DFT results

Task: estimate the HSE06 result for the Mg$_{\mathrm{B}}$-C$_{\mathrm{B}}$ associate in BN in F$\bar{4}$3m (charge -1, spin 1/2, about C1 symmetry, nucleus: N with 1 C at 1.40 Å, 2 B at 1.50 to 1.54 Å and 1 Mg at 1.84 Å, 1.4 Å from the atom with the most spin) (remark: this charge is never the stable one).
Answer: isotropic ¹⁴N hyperfine coupling a -7.29 MHz, axial ¹⁴N hyperfine coupling b (A∥ = a + 2b) 1.19 MHz, quadrupole coupling eQVzz/h of ¹⁴N -4.41 MHz, field-gradient asymmetry η 0.58, net spin on the atom (in its Voronoi cell) 0.013 electrons and net s spin on the atom (in its PAW sphere) -0.003 electrons

Q: What does PBEsol on HSE06 geometries give for the Sn$_{\mathrm{Ga}}$-Fe$_{\mathrm{Ga}}$ associate in hexagonal GaN (charge 0, spin 2, about Cs symmetry, nucleus: N with 2 Ga at 1.92 Å, 1 Sn at 2.00 Å and 1 Fe at 2.10 Å, 2.1 Å from the atom with the most spin)?
A: The isotropic ¹⁴N hyperfine coupling a is 4.69 MHz, the axial ¹⁴N hyperfine coupling b (A∥ = a + 2b) is 0.70 MHz, the quadrupole coupling eQVzz/h of ¹⁴N is -1.44 MHz and the net spin on the atom (in its Voronoi cell) is 0.078 electrons.

Task: estimate the r2SCAN on HSE06 geometries result for W$_{\mathrm{Al}}$ in wurtzite AlN (charge 0, spin 3/2, about Cs symmetry, nucleus: N with 3 Al at 1.86 to 1.88 Å and 1 W at 2.18 Å, 2.18 Å from the atom with the most spin) (remark: the ground state is unsure; in a test radical the isotropic part was over 25% off the all-electron value).
Answer: isotropic ¹⁴N hyperfine coupling a 10.4 MHz and axial ¹⁴N hyperfine coupling b (A∥ = a + 2b) 0.69 MHz

Q: What does DD-PBE0 on HSE06 geometries give for Pd$_{\mathrm{Si}}$ in β-Si$_3$N$_4$ in P6$_3$/m (charge -2, spin 1, about Cs symmetry, nucleus: N with 3 Si at 1.74 to 1.76 Å, 3.0 Å from the atom with the most spin)?
A: The isotropic ¹⁴N hyperfine coupling a is 2.46 MHz, the axial ¹⁴N hyperfine coupling b (A∥ = a + 2b) is 0.88 MHz, the quadrupole coupling eQVzz/h of ¹⁴N is -2.32 MHz and the net spin on the atom (in its Voronoi cell) is 0.033 electrons.